NbC/Si(110)
functional: r2SCAN with HSE06 band edges
remark: this method failed its lab check
barrier height Φ$_{Bn}$: 0.38 eV
barrier height Φ$_{Bp}$: 0.74 eV